HCOOH* → CHOH* + O* on Mo(110) precovered with 1.7 C$_6$H$_6$/nm², 1.75 nm² surface supercell | r2SCAN+rVV10//rev-vdW-DF2 (remark: the same calculation in rev-vdW-DF2 missed its lab check on clean surfaces' barriers; the barrier may be too high, as the path starts above the reactants' lowest state; any barrier to entering the layer is left out) | E$_a$,app (from the gas-phase reactant): -1.45 eV